Cu2SbAs (Amm2) by r2SCAN => optical absorption per unit volume of a small spherical particle in water between 400 and 700 nm 21 μm²/μm³, optical absorption per unit volume of a small spherical particle in water between 700 and 1350 nm 4.0 μm²/μm³